{"formula": "ZrIr2", "sg": "Fd-3m", "case": "(331) surface, ending in half a plane of Ir over Zr", "xc": "r2SCAN", "surface energy per unit area [J m⁻²]": 2.16}
{"formula": "VNb6Tl2Cl18(10-11) surface", "sg": "R-3", "case": "top layer Cl, then 2 Cl, from the bulk band edges", "xc": "HSE06", "valence band maximum below the vacuum level [eV]": 5.08}
{"formula": "Au3PdLa2Ge4(100) surface", "sg": "P4mm", "case": "top layer LaPdAuGe2, then LaAu2Ge2", "xc": "r2SCAN", "WF [eV]": 4.08}
{"formula": "monoclinic ZrO2", "sg": "P21/c", "case": "Ti on Zr's site next to a vacancy of Zr", "xc": "HSE06", "remark": "the host may rearrange around Ti_Zr–v_Zr(-2); Ti_Zr–v_Zr can rearrange into a lower defect", "metastable (−1/−2) CTL above the VBM [eV]": 1.86, "metastable (−1/−2) CTL below the CBM [eV]": 3.35, "metastable (−2/−3) CTL above the VBM [eV]": 2.32, "metastable (−2/−3) CTL below the CBM [eV]": 2.89}
{"formula": "Cu2O", "sg": "Pn-3m", "case": "Na_{Cu}-Mg_{Cu} pair", "xc": "HSE06", "remark": "the host may rearrange around Mg_Cu–Na_Cu(0)", "association energy (energy cost of separating the pair) for neutral pair from neutral constituents [eV]": 0.27}
{"formula": "L21 InPd2Y(111) surface", "case": "top layer half a layer of In, then Pd", "xc": "r2SCAN", "surface energy per unit area [J m⁻²]": 1.34}
{"formula": "Ba3Y2O6", "sg": "I4/mmm", "case": "La on Ba's site, site 2a at 0 0 0", "xc": "HSE06", "remark": "further charges may be stable", "(+1/0) CTL above the VBM [eV]": 3.94, "donor ionization energy (+1/0) [eV]": 0.04}
{"formula": "SnB2O3F2", "sg": "P31m", "case": "Be_{B}", "xc": "r2SCAN+rVV10 with HSE06 band edges", "remark": "further charges may be stable", "no. of unpaired electrons for defect charge 0": 1, "no. of unpaired electrons for defect charge -1": 0.00}